Simulation summary

* Ag1 Ca1 Ti5 in P1, triclinic: r2SCAN (remark: the magnetic order is undecided) magnetic moment 0.00 μB per atom
* Al2 Cr1 Ru3 (0001) surface in P-3m1, trigonal: r2SCAN surface energy 2.67 J/m²